{"compound": "amorphous Hf0.5Zr0.5O2/amorphous SiO2 heterostructure", "system": "Zr atom (bonded to 6 O at 2.05 to 2.38 Å; 2.1 Å from the defect's centre; 4.9 Å into the amorphous Hf0.5Zr0.5O2 from the other interface) at an O vacancy (charge -2; 5.6 Å into the amorphous Hf0.5Zr0.5O2 from the interface) in a stack", "method": "HSE06 ΔSCF", "remark": "atoms' shifts narrowly missed their lab check; one small model of the interface; includes a wider rearrangement of the stack", "core-level Zr 3d binding-energy shift (relative to the mean line inside the amorphous Hf0.5Zr0.5O2 without the defect) [eV]": -2.48}